First-principles data

free-standing HfO$_2$ slab (parent phase: tetragonal P42/nmc, orientation: (101), cation layers: 5), top and bottom surfaces each with 5 H$_2$O added per 45 Å², Miller indices of the 3.6 × 3.6 × 5.2 Å cell / r2SCAN+rVV10 (remark: not checked against measurements; it may have no barrier to the lower form; only metastable) / Δd_1,2/d$_{bulk}$ (cation layers counted from the surface, average of both surfaces) 0.9 % / Δd_2,3/d$_{bulk}$ (cation layers counted from the surface, average of both surfaces) 0.2 %
a free-standing (001) film of 2 cation layers cut from non-polar orthorhombic (Pbcn) Hf0.5Zr0.5O2, indexed on a 5.0 × 5.7 × 5.2 Å cell, Hf and Zr in alternate planes, bare / r2SCAN+rVV10 (remark: this method missed its lab check; the film left that phase as it relaxed, and what it became depends on the search) / Δd_1,2/d$_{bulk}$ (cation layers counted from the surface, average of both surfaces) 5.5 %
free-standing rock-salt (Fm-3m) AlN(100) slab with 5 cation layers, before adsorption / r2SCAN+rVV10 (remark: this method missed its lab check) / Δd_1,2/d$_{bulk}$ (cation layers counted from the surface, average of both surfaces) -1.7 % / Δd_2,3/d$_{bulk}$ (cation layers counted from the surface, average of both surfaces) 0.4 %
a free-standing (101) film of 6 cation layers cut from tetragonal (P42/nmc) ZrO2, indexed on a 3.6 × 3.6 × 5.2 Å cell, bare / r2SCAN+rVV10 (remark: this method missed its lab check) / Δd_1,2/d$_{bulk}$ (cation layers counted from the surface, average of both surfaces) -1.8 % / Δd_2,3/d$_{bulk}$ (cation layers counted from the surface, average of both surfaces) -0.3 % / Δd_3,4/d$_{bulk}$ (cation layers counted from the surface, average of both surfaces) -0.2 %
self-standing TiO$_2$(010) film of 7 cationic layers derived from the bulk brookite structure, clean slab, indexed to a 9.2 × 5.4 × 5.1 Å bulk cell / r2SCAN+rVV10 (remark: this method missed its lab check) / Δd_1,2/d$_{bulk}$ (cation layers counted from the surface, average of both surfaces) -1.0 % / Δd_2,3/d$_{bulk}$ (cation layers counted from the surface, average of both surfaces) 0.0 % / Δd_3,4/d$_{bulk}$ (cation layers counted from the surface, average of both surfaces) 0.0 %
freestanding (001)-oriented film of θ-phase Al$_2$O$_3$ (C2/m, 6 cation layers thick), indexed on a 11.8 × 2.9 × 5.6 Å cell, 2×1 cell, with 1 × (3 O replaced by 2 N) on each face per 34 Å² cell / r2SCAN+rVV10 (remark: not checked against measurements) / Δd_1,2/d$_{bulk}$ (cation layers counted from the surface, average of both surfaces) -6.5 % / Δd_2,3/d$_{bulk}$ (cation layers counted from the surface, average of both surfaces) -0.1 % / Δd_3,4/d$_{bulk}$ (cation layers counted from the surface, average of both surfaces) 0.0 %